Simulation summary

Within r²SCAN+U, the zinc nickel palladium fluoride ZnNiPdF$_{6}$ in P$\bar{3}$1c is found to have a bulk over shear modulus of 2.94, a longitudinal sound speed of 5.33 km/s, a transverse sound speed of 2.58 km/s, a mean sound speed of 2.90 km/s, a Debye temperature of 376 K and a minimum lattice thermal conductivity of 1.1 W/(m K). Within r²SCAN, Ti$_{10}$Ge$_{3}$Si$_{3}$ in P$\bar{6}$2m (remark: metallic, and in good metals electrons carry most of the heat) is found to have a bulk over shear modulus of 1.50, a longitudinal sound speed of 7.24 km/s, a transverse sound speed of 4.31 km/s, a mean sound speed of 4.77 km/s, a Debye temperature of 567 K and a minimum lattice thermal conductivity of 1.4 W/(m K). Within r²SCAN+rVV10, Sr$_{2}$GeSe$_{2}$S$_{2}$ in P2$_{1}$/m is found to have a bulk over shear modulus of 1.91, a longitudinal sound speed of 3.94 km/s, a transverse sound speed of 2.19 km/s, a mean sound speed of 2.44 km/s, a Debye temperature of 244 K and a minimum lattice thermal conductivity of 0.52 W/(m K). Within r²SCAN, Zr$_{6}$SnO$_{2}$F$_{22}$ in P6$_{3}$mc is found to have a bulk over shear modulus of 2.36, a longitudinal sound speed of 6.07 km/s, a transverse sound speed of 3.16 km/s, a mean sound speed of 3.53 km/s, a Debye temperature of 461 K and a minimum lattice thermal conductivity of 1.3 W/(m K).